First-principles data

| crystal | system | method | remark | excess potential energy ΔE_pot over the pristine lattice at the trajectory's highest-energy snapshot [eV] |
|---|---|---|---|---|
| tungsten diselenide | W PKA, 2H stacking, CN = 6 (Se), N = 150 atoms, T = 0 K, lattice from r2SCAN+rVV10, recoil tilted ~3° from [0001], 48° from the vector to a bonded atom, impact parameter b = 0.2 Å for the Se 4.9 Å downrange, E_PKA = 17.2 eV, single run | r2SCAN | not checked against measurements | 14.12 |